Calculated properties

Calculations on zirconium niobium nitride (ZrNbN2) (#123) with PET-MAD-S 1.6 (machine-learned potential) yield a relative total energy (P3m1 phase taken as zero) of -274.8 meV per atom.